Simulation summary

## ScNi$_4$Si [Cmmm, No. 65]
r²SCAN results
magnetic moment per atom: 0.00 μB/atom

## CsKIn2F6 [Cm]
r²SCAN+rVV10 results
magnetic moment per atom: 0.00 μB/atom

## SrTa$_2$O$_6$ (strontium metatantalate) [P4/m, No. 83]
HSE06 results
magnetic moment per atom: 0.00 μB/atom

## Ga$_2$AlP$_3$ [Cc, No. 9]
r²SCAN results
magnetic moment per atom: 0.00 μB/atom

## Mg$_2$In$_3$As$_3$Te$_2$ [Imm2, No. 44]
r²SCAN+rVV10 results
magnetic moment per atom: 0.00 μB/atom

## Cd$_2$Al$_4$S$_7$ [Cmm2, No. 35]
r²SCAN+rVV10 results
magnetic moment per atom: 0.00 μB/atom

## PdBe4Zn [Pmma]
r²SCAN results
magnetic moment per atom: 0.00 μB/atom

## LuInS$_2$ [R$\bar{3}$m, No. 166]
r²SCAN+rVV10 results
magnetic moment per atom: 0.00 μB/atom